{"compound": "Rb2B4O7", "space_group": "P-1", "method": "DFT (r2SCAN)", "elastic modulus c24 [GPa]": 3.7, "elastic modulus c25 [GPa]": 7.0, "elastic modulus c26 [GPa]": -0.9, "elastic modulus c34 [GPa]": -12.8, "elastic modulus c35 [GPa]": -11.9, "elastic modulus c36 [GPa]": 0.3}
{"compound": "monoclinic Mo1 Nb2 Se6", "space_group": "C2/m, no. 12", "method": "r²SCAN+rVV10", "elastic modulus c44 [GPa]": 32.1, "elastic modulus c55 [GPa]": 31.8, "elastic modulus c66 [GPa]": 23.5, "elastic modulus c15 [GPa]": 14.4, "elastic modulus c25 [GPa]": 1.6, "elastic modulus c35 [GPa]": 25.2}
{"compound": "monoclinic Cr3 Mn3 O16 Sn2", "space_group": "Cm, no. 8", "method": "r²SCAN+U", "elastic modulus c11 [GPa]": 278, "elastic modulus c12 [GPa]": 95.6, "elastic modulus c13 [GPa]": 85.4, "elastic modulus c22 [GPa]": 279, "elastic modulus c23 [GPa]": 87.0, "elastic modulus c33 [GPa]": 202}
{"compound": "LaScIn6", "space_group": "P4/mmm", "method": "DFT (r2SCAN)", "elastic modulus c11 [GPa]": 94.0, "elastic modulus c12 [GPa]": 41.3, "elastic modulus c13 [GPa]": 41.5, "elastic modulus c33 [GPa]": 94.9, "elastic modulus c44 [GPa]": 30.2, "elastic modulus c66 [GPa]": 26.8}
{"compound": "tetragonal ordered CaPt2Ga1.5Al0.5", "space_group": "P-4m2, no. 115", "method": "DFT (r2SCAN)", "elastic modulus c11 [GPa]": 144, "elastic modulus c12 [GPa]": 100, "elastic modulus c13 [GPa]": 105, "elastic modulus c33 [GPa]": 177, "elastic modulus c44 [GPa]": 43.5, "elastic modulus c66 [GPa]": 51.4}
{"compound": "rhombohedral La5 Sb8 Y3", "space_group": "R-3m, no. 166", "method": "r²SCAN+rVV10", "elastic modulus c11 [GPa]": 104, "elastic modulus c12 [GPa]": 30.7, "elastic modulus c13 [GPa]": 44.4, "elastic modulus c33 [GPa]": 90.7, "elastic modulus c44 [GPa]": 50.5, "elastic modulus c14 [GPa]": -19.4}
{"compound": "trigonal O6 Sr1 Te1 Zr1", "space_group": "P-31c, no. 163", "method": "DFT (r2SCAN)", "elastic modulus c11 [GPa]": 220, "elastic modulus c12 [GPa]": 113, "elastic modulus c13 [GPa]": 53.0, "elastic modulus c33 [GPa]": 93.2, "elastic modulus c44 [GPa]": 40.4, "elastic modulus c15 [GPa]": 14.0}
{"compound": "PaN", "space_group": "Fm-3m", "method": "DFT (r2SCAN)", "elastic modulus c11 [GPa]": 441, "elastic modulus c12 [GPa]": 130, "elastic modulus c44 [GPa]": 75.2}
{"compound": "orthorhombic Cs1 P5", "space_group": "Pmc21, no. 26", "method": "r²SCAN+rVV10", "elastic modulus c11 [GPa]": 119, "elastic modulus c12 [GPa]": 8.5, "elastic modulus c13 [GPa]": 3.2, "elastic modulus c22 [GPa]": 39.6, "elastic modulus c23 [GPa]": 12.2, "elastic modulus c33 [GPa]": 41.3}
{"compound": "cubic Au4 Ca1 Sn12", "space_group": "Im-3, no. 204", "method": "DFT (r2SCAN)", "elastic modulus c11 [GPa]": 101, "elastic modulus c12 [GPa]": 52.1, "elastic modulus c44 [GPa]": 16.4}
{"compound": "La2YC6", "space_group": "C2/m", "method": "DFT (r2SCAN)", "elastic modulus c11 [GPa]": 242, "elastic modulus c12 [GPa]": 41.4, "elastic modulus c13 [GPa]": 110, "elastic modulus c22 [GPa]": 147, "elastic modulus c23 [GPa]": 67.4, "elastic modulus c33 [GPa]": 132}
{"compound": "SrMgRhZn2", "space_group": "P4/mmm", "method": "DFT (r2SCAN)", "elastic modulus c11 [GPa]": 155, "elastic modulus c12 [GPa]": 21.1, "elastic modulus c13 [GPa]": 17.7, "elastic modulus c33 [GPa]": 136, "elastic modulus c44 [GPa]": 2.8, "elastic modulus c66 [GPa]": 12.0}
{"compound": "C12H9EuN2O8", "space_group": "Cc", "method": "r²SCAN+rVV10", "elastic modulus c44 [GPa]": 13.5, "elastic modulus c55 [GPa]": 8.1, "elastic modulus c66 [GPa]": 18.0, "elastic modulus c15 [GPa]": -4.4, "elastic modulus c25 [GPa]": -1.0, "elastic modulus c35 [GPa]": 1.2}
{"compound": "Y2Ge5", "space_group": "Pmmn", "method": "DFT (r2SCAN)", "elastic modulus c44 [GPa]": 55.9, "elastic modulus c55 [GPa]": 58.1, "elastic modulus c66 [GPa]": 71.7}
{"compound": "MgAl5", "space_group": "P1", "method": "DFT (r2SCAN)", "elastic modulus c45 [GPa]": -0.2, "elastic modulus c46 [GPa]": 1.0, "elastic modulus c56 [GPa]": 7.2}
{"compound": "Sc2Ti3TaN6", "space_group": "C2/m", "method": "DFT (r2SCAN)", "elastic modulus c44 [GPa]": 209, "elastic modulus c55 [GPa]": 210, "elastic modulus c66 [GPa]": 187, "elastic modulus c15 [GPa]": -24.6, "elastic modulus c25 [GPa]": 26.2, "elastic modulus c35 [GPa]": 0.5}